Simulation summary

Formula & Space group & Case & Method & Remark & Principal ⁶⁹Ga hyperfine value (smallest in size) [MHz] & Principal ⁶⁹Ga hyperfine value (middle in size) [MHz] & Principal ⁶⁹Ga hyperfine value (largest in size) [MHz] \\
\hline
wurtzite GaN & - & Ga-site B adjacent to Ga-site B, charge +1, spin 1/2, about C1 symmetry, nucleus: Ga with 4 N at 1.93 to 2.00 Å, 2.0 Å from the atom with the most spin & HSE & the isotropic part lacks core polarization & -93.2 & -95.7 & -98.3 \\
β-Ga2O3 & C2/m & N on O's site, charge 0, spin 1/2, on the O site with 3 Ga at a mean 1.87 Å, about Cs symmetry, nucleus: Ga with 3 O at 1.84 to 1.87 Å and 1 N at 1.88 Å, 1.88 Å from the atom with the most spin, mean of 2 alike & HSE & the isotropic part lacks core polarization & -119 & -127 & -129 \\